Simulation summary

| compound | symmetry | theory | result |
|---|---|---|---|
| Ga2 Pt2 Rh1 Sn1 Y3 | Amm2, orthorhombic | r²SCAN | elastic tensor component C11 140 GPa; elastic tensor component C12 101 GPa; elastic tensor component C13 100 GPa; elastic tensor component C22 174 GPa; elastic tensor component C23 82.3 GPa; elastic tensor component C33 169 GPa |
| Bi1 Pd1 Rh1 | P4/nmm, tetragonal | r²SCAN | zz component of the Bi electric-field-gradient tensor in its principal axis system -24.9 ×10²¹ V/m²; asymmetry parameter of the electric field gradient at Bi 0.00; abs(C_Q) for Bi 254 MHz; highest Bi NQR frequency 42.4 MHz |